Computed values

formula & space group & method & result \\
\hline
SrCaMnS$_{3}$ & Cmcm & r2SCAN shifted to the HSE06 gap & onset of direct absorption at 1 per μm 3.48 eV; calculated onset above band gap 0.54 eV; onset of direct absorption at 10 per μm 3.61 eV; direct absorption at 589 nm 0.00 per μm; efficiency of an ideal solar cell 0.5 μm thick by direct absorption 1.4 % \\
Dy2Al3Si2 & C2/m & DFT-r2SCAN & interband ε2 (0.5 eV) 33; interband ε2 (0.75 eV) 32; interband ε2 (1 eV) 32; interband ε2 (1.25 eV) 30; interband ε2 (1.5 eV) 29; interband ε2 (2 eV) 28 \\
Cu2ZnSiSe4 & I-42m & r2SCAN shifted to the HSE06 gap & calculated onset above band gap 0.05 eV; onset of direct absorption at 10 per μm 2.65 eV; direct absorption at 589 nm 3.9 per μm; efficiency of an ideal solar cell 0.5 μm thick by direct absorption 28.0 % \\
YSc$_{2}$Au$_{4}$In & R$\bar{3}$m & DFT-r2SCAN & states at the Fermi level 0.46 per eV per atom \\